GAM gives P at the S position (PS) (next to 2 In and 1 Sc) in ScInS3 (#9) (1/18 substitution) a calculated widest band gap in the vicinity of the Fermi level of 0.841 eV and a calculated occupied-unoccupied gap of 0.563 eV.
PET-OMAD-S (machine-learned potential) gives a neutral Rh-on-Al antisite (8-fold site) in RhAl3 (P42/mnm) (32-atom cell, Rh-rich) a defect formation energy of -1.41 eV.
HSE06 gives a (010)-cut slab of Ag5Sn (approx. thickness: 9 Å, orientation: {110} (parent cubic basis), substitution: Cu for outermost Ag) (remark: doubtful) a workfunction of 4.16 eV.
MACE-MPA-0 (machine-learned potential) gives Cu at the Pt position (CuPt) in PtPd6Au (#123) (1/4 substitution) a ΔE_sub of -0.17 eV.